First-principles data

* bare molybdenum(110) versus amorphous SiO2, OH coverage 4.1 nm⁻², initial uptake of MoCl5 after the inhibitor tris(dimethylamino)(methyl)silane (100 Pa; a full layer wherever it stays), precursor pressure of 10 Pa: transition-state theory on r2SCAN+rVV10 (no better than guessing on published processes) (remark: this method missed its lab check on sticking probabilities; first steps on ideal surfaces, not a film's selectivity; one patch of a glass that a learned potential made; the slab has a lower form; this approach missed its lab check on selectivity; uptake on Mo(110) may be too high; uptake on SiO2 is rough) log10 of the ratio of the uptake rate on Mo(110) to that on SiO2 at 250 °C 3.4, log10 of the ratio of the uptake rate on Mo(110) to that on SiO2 at 400 °C 3.6